compound, symmetry, theory, result
orthorhombic Ca6Cu2Al, "Immm, No. 71", r2SCAN, shortest Cu–Cu distance 2.44 angstrom; shortest Ca–Cu distance 3.00 angstrom; shortest Ca–Al distance 3.23 angstrom
orthorhombic SrRu2Ga3, "Cmcm, No. 63", r2SCAN, Fermi-level density of states 0.52 per eV per atom